Relaxed structures from a DFT study of S on C's site at the C core of the 90° Shockley partial in SiC (F-43m)

They can include metastable forms and reference structures, such as a clean host or a free molecule. Learned potentials proposed many of the starting structures, and made any amorphous part.

The defect in the dipole's cell (C287SSi288, charge +1, net moment 1 μB), relaxed in r2SCAN:
576
Lattice="15.0888 -15.1411 0.0158 16.9147 15.1411 -0.0209 0 0 12.3218" pbc="T T T"
C 8.441 -7.886 0.011
C 13.824 -7.883 0.006
C 19.138 -7.87 0.007
Si 15.608 -7.256 0.008
Si 20.908 -7.263 0.007
C 15.643 -5.364 0.01
C 20.93 -5.385 0.016
Si 22.711 -4.821 0.043
Si 6.603 -4.694 0.007
Si 12.089 -4.718 0.003
Si 17.425 -4.738 0.013
C 27.863 -2.923 -0.001
C 6.528 -2.804 0.003
C 12.193 -2.826 0.004
C 17.525 -2.845 0.014
Si 2.881 -2.194 0.005
Si 14.026 -2.2 0.009
Si 19.307 -2.224 0.027
C 2.623 -0.307 0.028
C 14.283 -0.316 0.009
C 19.503 -0.325 0.018
Si 16.072 0.325 0.004
Si 6.053 0.361 0.015
C 16.269 2.211 0.007
C 21.626 2.196 0.022
C 27.27 2.158 -0.006
C 11.07 2.344 -0.004
Si 12.821 2.897 0.004
Si 18.062 2.852 0.009
C 18.149 4.738 0.005
C 23.54 4.669 0.019
C 12.868 4.762 0.007
Si 25.349 5.326 -0.004
Si 14.628 5.378 0.004
Si 19.942 5.368 0.008
C 9.345 7.24 -0.001
C 14.639 7.254 0.003
C 19.966 7.26 0
Si 11.111 7.845 0.018
Si 16.402 7.89 -0.003
Si 21.757 7.891 0.001
C 11.092 9.708 0.042
C 16.369 9.776 -0.011
C 21.734 9.79 -0.009
Si 12.84 10.35 -0.001
Si 18.132 10.413 -0.013
C 22.764 -2.929 0.059
Si 10.91 0.499 0.142
Si 23.532 2.742 0.058
Si 24.542 -2.341 0.15
Si 21.23 0.372 0.171
C 25.04 -0.511 0.553
Si 8.811 0.504 1.169
C 26.589 -0.499 1.291
C 9.411 -2.733 1.449
C 13.059 -12.934 1.537
Si 14.821 -12.294 1.544
C 14.741 -10.405 1.545
C 20.033 -10.367 1.532
Si 11.133 -9.804 1.546
Si 16.509 -9.772 1.547
C 11.13 -7.888 1.544
C 16.493 -7.884 1.547
C 21.78 -7.884 1.543
Si 12.93 -7.255 1.548
Si 18.262 -7.253 1.549
C 12.965 -5.354 1.55
C 7.552 -5.298 1.544
Si 9.369 -4.662 1.507
Si 26.976 -2.332 1.538
Si 11.335 -2.154 1.53
C 22.125 -0.382 1.546
Si 30.198 0.314 1.504
C 3.263 2.229 1.531
C 13.643 2.217 1.546
C 8.448 2.318 1.468
Si 26.274 2.728 1.537
Si 4.984 2.903 1.516
Si 10.199 2.944 1.528
Si 15.416 2.852 1.55
C 15.494 4.737 1.545
C 26.241 4.665 1.53
C 10.221 4.793 1.541
Si 6.699 5.399 1.511
Si 11.991 5.376 1.546
Si 17.27 5.375 1.545
C 17.292 7.263 1.539
C 22.668 7.253 1.543
Si 13.753 7.87 1.544
Si 19.071 7.899 1.538
C 13.723 9.745 1.541
C 19.044 9.791 1.53
Si 15.472 10.395 1.529
Si 20.825 10.434 1.53
C 15.384 12.279 1.515
Si 17.121 12.932 1.517
C 16.904 14.822 1.513
Si 23.553 -7.305 1.557
Si 7.546 -7.23 1.554
C 23.553 -5.457 1.571
C 18.292 -5.369 1.551
Si 20.064 -4.76 1.557
Si 25.305 -4.848 1.619
Si 14.768 -4.732 1.552
C 20.141 -2.87 1.556
C 3.83 -2.812 1.55
C 14.87 -2.839 1.557
Si 21.909 -2.281 1.577
Si 16.677 -2.206 1.558
Si 5.615 -2.143 1.565
C 5.341 -0.256 1.612
C 11.751 -0.302 1.593
C 16.885 -0.317 1.559
Si 3.486 0.344 1.56
Si 13.49 0.327 1.567
Si 18.67 0.325 1.567
C 24.373 2.1 1.64
C 18.933 2.211 1.554
Si 20.759 2.854 1.577
C 20.833 4.736 1.555
Si 22.652 5.333 1.563
C 11.994 7.238 1.554
C 25.273 -3.002 1.697
Si 23.909 0.233 1.835
C 9.09 -0.278 2.895
Si 27.423 0.266 2.932
Si 8.601 -2.105 3.022
C 29.295 -0.336 2.993
C 27.249 2.163 3.046
Si 29.04 2.821 3.049
Si 7.578 2.946 3.017
C 7.582 4.801 3.046
Si 14.479 12.916 3.042
C 15.72 -12.925 3.083
Si 17.469 -12.285 3.09
C 12.053 -10.421 3.082
C 17.398 -10.401 3.087
Si 13.838 -9.782 3.084
Si 19.152 -9.761 3.083
C 8.443 -7.884 3.091
C 13.826 -7.887 3.086
C 19.135 -7.887 3.086
Si 15.609 -7.257 3.087
Si 20.898 -7.277 3.085
Si 10.238 -7.231 3.081
C 15.646 -5.366 3.089
C 20.907 -5.416 3.092
C 10.258 -5.303 3.07
Si 22.674 -4.852 3.098
Si 12.08 -4.705 3.089
Si 17.43 -4.736 3.092
Si 6.655 -4.636 3.09
C 22.68 -3.021 3.095
C 27.861 -2.907 3.082
C 12.161 -2.807 3.101
C 17.53 -2.846 3.093
C 6.65 -2.669 3.089
Si 2.875 -2.196 3.084
Si 14.015 -2.192 3.101
Si 19.316 -2.222 3.098
C 2.633 -0.306 3.084
C 14.276 -0.308 3.127
C 19.525 -0.33 3.086
Si 0.835 0.325 3.065
Si 10.859 0.345 3.096
Si 16.07 0.328 3.113
Si 21.323 0.279 3.077
C 11.013 2.235 3.064
C 16.271 2.215 3.093
C 21.645 2.167 3.11
C 5.823 2.352 3.068
Si 12.785 2.852 3.081
Si 18.065 2.855 3.095
C 12.847 4.731 3.085
C 18.152 4.745 3.087
C 23.544 4.682 3.12
Si 25.353 5.331 3.078
Si 9.345 5.394 3.077
Si 14.617 5.362 3.084
Si 19.946 5.379 3.092
C 9.344 7.248 3.087
C 14.633 7.242 3.082
C 19.974 7.277 3.081
Si 11.115 7.839 3.099
Si 16.398 7.885 3.078
Si 21.772 7.911 3.08
C 11.102 9.692 3.119
C 16.367 9.771 3.07
C 21.765 9.832 3.07
Si 12.838 10.354 3.083
Si 18.13 10.411 3.068
C 18.035 12.298 3.057
Si 24.367 -2.354 3.246
Si 6.017 0.502 3.214
Si 23.531 2.761 3.175
C 23.856 -0.517 3.694
Si 8.106 0.51 4.252
C 22.323 -0.5 4.425
C 26.764 -0.382 4.503
C 13.044 -12.938 4.611
Si 14.814 -12.299 4.621
C 14.738 -10.408 4.625
C 20.032 -10.362 4.632
Si 11.154 -9.779 4.623
Si 16.507 -9.774 4.627
C 11.143 -7.872 4.62
C 16.492 -7.886 4.628
C 21.782 -7.879 4.625
Si 18.261 -7.255 4.626
Si 23.552 -7.287 4.64
Si 7.546 -7.229 4.631
Si 12.938 -7.248 4.625
C 12.974 -5.352 4.624
C 18.291 -5.373 4.63
C 23.552 -5.43 4.647
C 7.552 -5.3 4.629
Si 20.064 -4.767 4.63
Si 9.366 -4.663 4.622
Si 14.776 -4.73 4.629
C 20.142 -2.888 4.632
C 3.813 -2.83 4.619
C 14.885 -2.84 4.633
C 9.403 -2.735 4.62
Si 21.916 -2.329 4.62
Si 26.977 -2.276 4.606
Si 16.693 -2.203 4.635
Si 5.58 -2.144 4.626
C 16.928 -0.316 4.639
Si 3.425 0.336 4.643
Si 18.726 0.323 4.629
Si 30.166 0.31 4.556
C 3.257 2.23 4.62
C 13.629 2.221 4.629
C 18.939 2.212 4.631
C 8.438 2.32 4.552
Si 20.764 2.835 4.631
Si 26.347 2.81 4.619
Si 4.98 2.91 4.62
Si 10.193 2.899 4.602
Si 15.411 2.851 4.628
C 15.489 4.737 4.626
C 20.835 4.731 4.63
C 26.282 4.713 4.611
C 10.217 4.764 4.612
Si 6.701 5.399 4.596
Si 11.986 5.364 4.626
Si 17.267 5.374 4.625
Si 22.646 5.35 4.64
C 11.994 7.227 4.632
C 17.289 7.261 4.62
C 22.665 7.263 4.624
Si 13.753 7.864 4.622
Si 19.068 7.897 4.619
C 13.727 9.737 4.615
C 19.04 9.786 4.609
Si 15.471 10.397 4.607
Si 20.819 10.425 4.609
C 15.381 12.286 4.588
Si 17.12 12.934 4.593
C 16.9 14.826 4.575
Si 25.314 -4.836 4.67
C 25.292 -2.984 4.709
Si 11.291 -2.155 4.656
C 5.168 -0.282 4.681
C 11.566 -0.27 4.702
Si 13.421 0.34 4.66
C 24.561 2.141 4.715
Si 25.021 0.255 4.888
C 7.827 -0.284 5.962
Si 27.587 0.262 6.047
C 10.274 -5.327 6.15
C 27.864 -2.924 6.141
Si 8.321 -2.137 6.094
C 19.641 -0.332 6.123
C 29.376 -0.34 6.109
Si 21.526 0.274 6.054
C 21.689 2.171 6.141
C 27.275 2.157 6.145
C 5.875 2.257 6.145
Si 29.052 2.831 6.142
Si 7.588 2.934 6.104
C 7.58 4.791 6.131
Si 18.132 10.414 6.148
C 18.037 12.301 6.139
Si 14.486 12.907 6.127
C 15.713 -12.925 6.165
Si 17.462 -12.284 6.17
C 12.058 -10.413 6.164
C 17.398 -10.395 6.168
Si 13.841 -9.777 6.167
Si 19.151 -9.742 6.164
C 8.446 -7.879 6.172
C 13.827 -7.881 6.167
C 19.141 -7.866 6.167
Si 15.612 -7.253 6.169
Si 20.91 -7.255 6.165
Si 10.245 -7.238 6.161
C 15.65 -5.361 6.171
C 20.934 -5.377 6.173
Si 22.708 -4.788 6.185
Si 6.604 -4.693 6.169
Si 12.092 -4.715 6.164
Si 17.436 -4.733 6.171
C 22.767 -2.898 6.19
C 6.528 -2.803 6.165
C 12.195 -2.823 6.166
C 17.545 -2.841 6.173
Si 2.881 -2.193 6.167
Si 14.03 -2.197 6.171
Si 19.342 -2.218 6.164
C 2.622 -0.306 6.189
C 14.287 -0.313 6.174
Si 0.819 0.323 6.157
Si 16.08 0.327 6.165
Si 6.053 0.362 6.177
C 16.271 2.214 6.169
C 11.068 2.345 6.158
Si 23.551 2.773 6.199
Si 12.819 2.898 6.167
Si 18.067 2.853 6.163
C 18.15 4.74 6.166
C 23.55 4.691 6.175
C 12.867 4.763 6.169
Si 25.357 5.337 6.155
Si 9.346 5.384 6.151
Si 14.627 5.38 6.167
Si 19.943 5.371 6.163
C 9.344 7.24 6.16
C 14.639 7.256 6.164
C 19.966 7.263 6.16
Si 11.113 7.838 6.172
Si 16.401 7.892 6.159
Si 21.757 7.894 6.162
C 11.098 9.695 6.186
C 16.368 9.777 6.15
C 21.734 9.792 6.153
Si 12.84 10.348 6.151
Si 24.547 -2.337 6.291
Si 10.908 0.5 6.305
C 25.09 -0.517 6.648
Si 8.81 0.505 7.331
C 26.615 -0.507 7.429
C 9.412 -2.732 7.611
C 8.447 2.319 7.63
C 13.057 -12.935 7.696
Si 14.819 -12.294 7.705
C 14.742 -10.404 7.707
C 20.033 -10.364 7.693
Si 11.138 -9.801 7.706
Si 16.51 -9.77 7.708
C 11.134 -7.885 7.704
C 16.496 -7.881 7.709
C 21.78 -7.879 7.703
Si 12.934 -7.253 7.708
Si 23.551 -7.297 7.714
Si 7.548 -7.228 7.714
Si 18.266 -7.249 7.708
C 12.97 -5.351 7.71
C 18.301 -5.363 7.712
C 23.552 -5.444 7.72
C 7.553 -5.297 7.705
Si 9.37 -4.66 7.668
Si 14.774 -4.729 7.711
Si 20.076 -4.75 7.711
C 20.169 -2.858 7.713
C 3.829 -2.811 7.712
C 14.882 -2.835 7.716
Si 21.946 -2.258 7.718
Si 26.99 -2.34 7.682
Si 11.336 -2.152 7.691
Si 16.696 -2.203 7.709
Si 5.614 -2.143 7.727
C 22.217 -0.36 7.666
C 16.932 -0.315 7.7
Si 3.485 0.345 7.721
Si 13.492 0.329 7.727
Si 18.744 0.319 7.665
Si 30.187 0.312 7.657
C 3.263 2.231 7.692
C 13.643 2.22 7.708
C 18.955 2.207 7.697
Si 26.284 2.736 7.69
Si 20.781 2.841 7.681
Si 4.984 2.905 7.677
Si 10.198 2.945 7.69
Si 15.417 2.854 7.708
C 15.493 4.739 7.707
C 20.843 4.728 7.7
C 26.249 4.67 7.689
C 10.22 4.794 7.702
Si 22.657 5.338 7.717
Si 6.699 5.402 7.671
Si 11.99 5.378 7.707
Si 17.27 5.375 7.704
C 11.993 7.24 7.715
C 17.291 7.263 7.701
C 22.669 7.256 7.704
Si 13.751 7.872 7.704
Si 19.071 7.899 7.699
C 13.72 9.748 7.7
C 19.044 9.791 7.692
Si 15.469 10.397 7.689
Si 20.824 10.434 7.692
C 15.38 12.281 7.672
Si 17.118 12.933 7.676
C 16.897 14.823 7.67
Si 25.316 -4.869 7.757
C 25.303 -3.044 7.808
C 5.34 -0.256 7.773
C 11.752 -0.301 7.755
C 24.394 2.125 7.774
Si 24.033 0.255 7.903
C 9.09 -0.278 9.056
Si 27.424 0.256 9.102
Si 21.284 0.374 9.063
C 15.718 -12.925 9.244
C 12.052 -10.424 9.243
C 17.399 -10.399 9.248
Si 13.837 -9.783 9.246
Si 19.154 -9.758 9.244
C 13.826 -7.886 9.247
C 19.138 -7.881 9.248
Si 15.611 -7.256 9.248
Si 20.903 -7.27 9.246
Si 10.239 -7.231 9.241
C 15.65 -5.364 9.25
C 10.259 -5.303 9.231
Si 12.082 -4.705 9.249
Si 17.434 -4.734 9.249
C 27.86 -2.905 9.244
Si 2.872 -2.196 9.245
Si 19.331 -2.222 9.243
Si 8.601 -2.105 9.183
C 2.629 -0.305 9.244
C 19.552 -0.324 9.237
C 29.297 -0.337 9.154
Si 0.83 0.324 9.224
C 11.013 2.236 9.225
C 16.279 2.214 9.245
C 27.243 2.157 9.207
C 5.823 2.353 9.229
Si 29.037 2.817 9.211
Si 7.578 2.947 9.178
Si 12.785 2.854 9.242
Si 18.073 2.851 9.24
C 12.847 4.733 9.247
C 18.156 4.74 9.242
C 7.581 4.803 9.206
Si 25.357 5.329 9.237
Si 9.344 5.397 9.237
Si 14.617 5.364 9.245
Si 19.951 5.37 9.243
C 14.631 7.245 9.244
C 9.343 7.252 9.245
C 19.977 7.27 9.238
Si 16.397 7.886 9.239
Si 21.773 7.909 9.241
C 16.364 9.772 9.231
C 21.765 9.83 9.232
Si 12.836 10.356 9.244
Si 18.128 10.41 9.229
C 18.031 12.298 9.218
Si 14.478 12.917 9.203
Si 17.468 -12.285 9.251
C 8.444 -7.885 9.251
C 20.918 -5.399 9.255
Si 22.692 -4.84 9.254
Si 6.655 -4.636 9.251
C 22.724 -2.976 9.261
C 12.165 -2.806 9.26
C 17.543 -2.841 9.252
C 6.649 -2.669 9.25
Si 24.476 -2.385 9.345
Si 14.02 -2.192 9.257
C 14.289 -0.308 9.279
Si 10.86 0.346 9.256
Si 16.089 0.327 9.255
C 21.644 2.196 9.256
Si 23.545 2.762 9.317
C 23.547 4.68 9.277
Si 11.114 7.841 9.261
C 11.1 9.693 9.28
Si 6.016 0.502 9.375
C 24.448 -0.552 9.496
Si 8.106 0.511 10.413
C 26.825 -0.383 10.716
Si 30.163 0.308 10.722
C 8.438 2.321 10.712
C 16.897 14.825 10.738
C 13.04 -12.94 10.774
Si 14.812 -12.301 10.783
C 14.737 -10.41 10.787
C 20.032 -10.361 10.793
Si 11.151 -9.785 10.784
Si 16.506 -9.775 10.788
C 11.14 -7.877 10.781
C 16.49 -7.887 10.789
C 21.782 -7.877 10.786
Si 12.936 -7.25 10.785
Si 18.259 -7.259 10.788
Si 23.553 -7.288 10.8
Si 7.545 -7.233 10.792
C 12.973 -5.354 10.784
C 18.285 -5.375 10.793
C 23.554 -5.427 10.81
C 7.551 -5.303 10.79
Si 20.054 -4.784 10.797
Si 25.318 -4.835 10.84
Si 9.366 -4.665 10.783
Si 14.774 -4.731 10.789
C 20.126 -2.892 10.804
C 3.812 -2.831 10.779
C 14.884 -2.841 10.791
C 9.403 -2.736 10.78
Si 21.908 -2.493 10.82
Si 26.993 -2.276 10.786
Si 11.293 -2.156 10.815
Si 16.69 -2.204 10.79
Si 5.579 -2.144 10.786
S 22.315 -0.368 10.814
C 5.167 -0.282 10.841
C 16.924 -0.318 10.79
Si 3.424 0.336 10.803
Si 13.426 0.339 10.814
Si 18.706 0.33 10.783
C 3.256 2.23 10.78
C 13.632 2.22 10.787
C 18.933 2.211 10.788
Si 15.415 2.849 10.784
Si 20.745 2.842 10.795
Si 26.34 2.798 10.782
Si 4.98 2.91 10.781
Si 10.193 2.9 10.762
C 15.492 4.735 10.785
C 20.833 4.729 10.789
C 26.275 4.702 10.774
C 10.217 4.766 10.772
Si 22.647 5.341 10.802
Si 6.701 5.4 10.757
Si 11.985 5.367 10.789
Si 17.27 5.37 10.783
C 11.991 7.232 10.798
C 17.29 7.258 10.779
C 22.665 7.256 10.785
Si 13.751 7.866 10.785
Si 19.069 7.893 10.778
C 13.723 9.74 10.78
C 19.04 9.783 10.769
Si 15.469 10.398 10.769
Si 20.818 10.424 10.77
C 15.378 12.287 10.753
Si 17.118 12.934 10.755
C 25.302 -2.983 10.883
C 11.57 -0.271 10.859
C 24.539 2.112 10.875
Si 25.063 0.241 11.035
C 7.827 -0.284 12.122
Si 27.603 0.267 12.246
C 15.713 -12.926 12.326
Si 17.461 -12.285 12.331
C 12.056 -10.415 12.326
C 17.397 -10.397 12.329
Si 13.839 -9.778 12.328
Si 19.149 -9.745 12.326
Si 10.241 -7.243 12.322
C 10.272 -5.331 12.311
Si 8.321 -2.138 12.254
C 29.387 -0.34 12.288
Si 0.82 0.322 12.319
C 5.875 2.257 12.305
Si 29.05 2.832 12.306
Si 7.588 2.933 12.265
C 7.58 4.79 12.291
Si 9.346 5.384 12.311
C 18.037 12.3 12.299
Si 14.487 12.907 12.298
